Simulation summary

We ran HSE on a vacancy–Nb defect pair (V(O)–Nb(Sn)) in rutile tin dioxide and found that its metastable transition level above valence band (+3/+2) is 2.30 eV, its metastable transition level below conduction band (+3/+2) is 0.54 eV, its metastable transition level above valence band (+2/+1) is 2.24 eV and its metastable transition level below conduction band (+2/+1) is 0.60 eV.
We ran r2SCAN+rVV10 with HSE06 band edges on the Se vacancy (V(Se)) in cristobalite-like germanium diselenide (I-42d) and found that its transition level above valence band (+2/0) is 0.17 eV, its transition level below conduction band (+2/0) is 2.20 eV, its transition level above valence band (0/-1) is 1.37 eV, its transition level below conduction band (0/-1) is 1.00 eV, its transition level above valence band (-1/-2) is 1.55 eV and its transition level below conduction band (-1/-2) is 0.82 eV.
We ran r2SCAN+rVV10 on the (001) surface of Nb5Se2 (I4/mmm) (ending in Se over Nb) and found that its outer atoms move out from slab middle (Se) is 0.01 Å.
We ran HSE on a B–B defect pair (B(Si)–B(Si)) in hafnon (hafnium silicate) (remark: the host may rearrange around B_Si–B_Si(+1); a lower state of B_Si–B_Si(+1) may be missing; shallow levels aren't counted) and found that its highest stable charge is 1 e.
When O vacancy in Li2Mg2(SO4)3 (Pbcn) (site 8d at 0.18 0.17 0.74) is calculated with r2SCAN with HSE06 band edges (remark: further charges may be stable), the transition level above valence band (+2/+1) is 1.38 eV, the transition level below conduction band (+2/+1) is 6.38 eV, the transition level above valence band (+1/0) is 1.65 eV and the transition level below conduction band (+1/0) is 6.12 eV.
We ran PBE0 on a Sr–Ga defect pair (Sr(Hf)–Ga(Hf)) in HZO (Pc) (an ordered alloy) (remark: the host may rearrange around Ga_Hf–Sr_Hf(-1)) and found that its transition level above valence band (-1/-3) is 2.20 eV.
When a substitutional F impurity at the Se site (F(Se)) in CsTbZnSe3 (Cmcm) (site 8f at 0 0.38 0.56, in the growth that favours it most) is calculated with r2SCAN+rVV10 with HSE06 band edges, the formation energy with Fermi level at valence band top (charge +1) is -0.34 eV, the formation energy with Fermi level at valence band top (charge 0) is 1.90 eV and the formation energy with Fermi level at valence band top (charge -1) is 3.82 eV.
When a H–Si defect pair (H(i)–Si(In)) in bixbyite indium oxide is calculated with HSE, the binding energy (positive if they attract) (Si_In(+1) + H_i(+1) → Si_In–H_i(+2)) is 0.30 eV.
When a substitutional N impurity at the S site (N(S)) in Cu2Ga2Te3S (C2) (in the growth that favours it most) is calculated with r2SCAN+rVV10 with HSE06 band edges, the formation energy with Fermi level in mid gap is 1.44 eV.
When a substitutional Br impurity at the Se site (Br(Se)) in sphalerite-type cadmium selenide is calculated with HSE, the transition level above valence band (+1/0) is 1.51 eV and the transition level below conduction band (+1/0) is 0.01 eV.
We ran r²SCAN on the Ti5TaC5(010) surface (C2/m) (Ti5TaC5-terminated, with Ti5TaC5 beneath) and found that its tensile surface stress averaged over directions is 3.2 N/m.
When a substitutional C impurity at the P site (C(P)) in BaCuSi2P3 (P2_1/m) (site 2e at 0.91 0.25 0.37, in the growth that favours it most) is calculated with r2SCAN with HSE06 band edges, the formation energy with Fermi level in mid gap is 2.38 eV.
When an Al–Al defect pair (Al(Si)–Al(Si)) in diamond cubic silicon is calculated with HSE, the net spin moment (charge 0) is 0 μB, the net spin moment (charge -1) is 1 μB and the net spin moment (charge -2) is 0 μB.
We ran r2SCAN with HSE06 band edges on Sb on Sm's site in Sr2SmSbO6 (P21/c) (in the growth that favours it most) (remark: further charges may be stable) and found that its formation energy with Fermi level in mid gap is 0.77 eV.
When the (011) surface of Ba3SiO (Imma) (ending in half a plane of Ba over O, from the bulk band edges) is calculated with r2SCAN+rVV10, the electron affinity is 1.93 eV.
We ran r2SCAN with HSE06 band edges on the Si vacancy (V(Si)) in TiSi2O6 (C2/c) (in the growth that favours it most) and found that its formation energy with Fermi level at valence band top (charge +1) is 4.28 eV, its formation energy with Fermi level at valence band top (charge -1) is 9.17 eV, its formation energy with Fermi level at valence band top (charge -2) is 12.62 eV, its formation energy with Fermi level at valence band top (charge -3) is 16.85 eV and its formation energy with Fermi level at valence band top (charge -4) is 21.33 eV.
When a Si interstitial (Si(i)) in γ-yttrium disilicate (P2_1/c) is calculated with r2SCAN with HSE06 band edges (remark: further charges may be stable), the transition level above valence band (0/-2) is 5.05 eV and the transition level below conduction band (0/-2) is 1.68 eV.
We ran r2SCAN+rVV10 on the CuPt-ordered In2AsP(11-20) surface (In2AsP-terminated, with In2AsP beneath, from the bulk band edges) and found that its electron affinity is 4.63 eV.
We ran r2SCAN+rVV10 on InAsTe3 (P2_1/m) and found that its exfoliation energy is 20.1 meV/Å², its exfoliation energy is 59 meV/atom and its layer ionisation energy is 5.31 eV.
When the (100) surface of Ni2ZnGe (Fm-3m) (ending in half a plane of ZnGe over 2 Ni) is calculated with r²SCAN, the tensile surface stress averaged over directions is 2.2 N/m.
We ran HSE on a Sb interstitial (Sb(i)) in SrZn2Sb2 (P-3m1) and found that its transition level above valence band (+1/0) is 0.19 eV, its transition level below conduction band (+1/0) is 0.18 eV, its transition level above valence band (0/-1) is 0.23 eV and its transition level below conduction band (0/-1) is 0.14 eV.
When Th2O(PO4)2 (Cmce) is calculated with r2SCAN with HSE06 band edges (remark: only lower bounds), the p type limit above valence band is 1.32 eV and the n type limit below conduction band is 1.33 eV.
When the Sb vacancy (V(Sb)) in rhombohedral antimony triiodide (R-3) is calculated with r2SCAN+rVV10 with HSE06 band edges (remark: further charges may be stable), the unpaired electrons (charge +1) is 0.00, the unpaired electrons (charge -2) is 1 and the unpaired electrons (charge -3) is 0.00.
We ran RPA+ on HSE06's orbitals on interstitial Fe (Fe(i)) diffusion in wurtzite gallium nitride (+2 charge state, unpaired electrons: 4) (remark: this method missed its lab check) and found that its migration barrier (within the (0 0 1) plane) is 1.06 eV.